Computed values

Crystal, Space group, System, Functional, Remark, Result
Be2HgZnS4, "Cm, monoclinic", -, DFT (r2SCAN), -, atomic volume 18.3 Å3/atom
KNa2P, "Pmmn, orthorhombic", -, evGW0@r2SCAN, -, theoretical lowest direct band-gap energy E_dir 1.087 eV
CN, "Pnnm, orthorhombic", "Cl substituting for N, 1/16 substitution", hybrid DFT (HSE06), -, lattice constant a 4.049 Å; cell length b 5.621 Å; lattice parameter c 2.365 Å; average bond length at the dopant site (3 nearest neighbors) 1.967 Å; relative variation of the volume per atom 10.49 %
Ta2Ru5As (1 0 0), "Pbam, orthorhombic", t_film = 10.8 Å, hybrid DFT (HSE06), -, theoretical electronic band gap 0.00 eV
Sc5Pd4Au, "P4/mmm, tetragonal", "neutral missing Sc atom (site 2 of 3), supercell of 40 atoms", DFT (r2SCAN), -, N(E) within ~0.4 eV of E_F 0.649 states/eV per atom
V2OF4, P-1, "Ti substituting for V, 1 in 8", HSE12, -, theoretical maximum gap around the Fermi energy 2.494 eV; theoretical energy gap between occupied and unoccupied states 2.494 eV; net μ_spin per cell 15 Bohr magnetons; largest on-site spin moment 2.328 Bohr magnetons
TaW5Mo2, "Pbam, orthorhombic", "neutral missing W atom (site 3 of 3), 32-atom cell, chemical potentials of the pure elements", hybrid DFT (HSE06), doubtful: it includes the strain energy of another functional's geometry, defect formation enthalpy ΔH_f 4.34 eV
Cs2IrFCl5, "I4mm, tetragonal", -, r2SCAN+D3(BJ), -, atomic volume 28.4 Å3/atom